Calculated properties

We ran DFT-PBE on orthorhombic Bi<sub>3</sub>AlO<sub>6</sub> in Imm2, no. 44 (remark: doubtful: it includes the strain energy of another functional's geometry) and found that its ΔE<sub>f</sub> is -1.5 eV per atom.
We ran PET-OMat-S+D3(BJ) (machine-learned potential) on rhombohedral Cd<sub>3</sub>ZnS<sub>3</sub>Se in R3m, no. 160 (+2.4% biaxial strain in the (10-10) plane) and found that its energy difference ΔE with respect to the unstrained lattice is 7.488 meV/atom and its average in-plane normal stress (+ tensile, − compressive) is 2.009 GPa.
When Sn2GeSe6 in P-31m (+2.4% biaxial strain in the (0001) plane, other dimensions held) is calculated with rev-vdW-DF2, the energy difference ΔE with respect to the unstrained lattice is 10.95 meV/atom and the average in-plane normal stress (+ tensile, − compressive) is 2.840 GPa.
We ran rev-vdW-DF2 on NiPSe3 in R3 (+0.75% biaxial strain in the (0001) plane) and found that its net magnetic moment μ is 0.0 Bohr magnetons per atom.
When B2NP in P-6m2 (at 4.5 GPa) is calculated with LAK, the theoretical band gap is 0.0 eV.
We ran MACE-MPA-0 (machine-learned potential) on orthorhombic PtNi<sub>3</sub> in Cmmm, no. 65 and found that its average volume per atom is 12 Å³ per atom.
When NaLuTi2O6 in Amm2 is calculated with DFT-HSE06, the theoretical minimum direct band gap is 4.499 eV.
We ran PET-MAD-S 1.6 (machine-learned potential) on tetragonal MgZn<sub>3</sub>Sb<sub>2</sub>S in P4/mmm, no. 123 and found that its lowest optical-branch frequency at the BZ center (negative for an imaginary mode) is -151.3 cm^-1.
We ran DFT-PBEsol on orthorhombic Pb<sub>2</sub>GeSi<sub>5</sub> in Cmm2, no. 35 (-0.8% uniaxial strain along [001]) (remark: doubtful) and found that its electronic density of states near the Fermi level (within about 0.2 eV) is 0.063 states/eV per atom.
When tetragonal VFeNiB in I-4, no. 82 is calculated with DFT-PBE, the highest spin magnetic moment among all atomic sites is 1.580 Bohr magnetons.
We ran DFT-PBE on CuWMoAl in F-43m and found that its lowest optical-branch frequency at the BZ center (negative for an imaginary mode) is 158.6 cm^-1.
We ran DFT-PBE on MgCa2Zn2O5 in R3m and found that its average volume per atom is 15 Å³ per atom.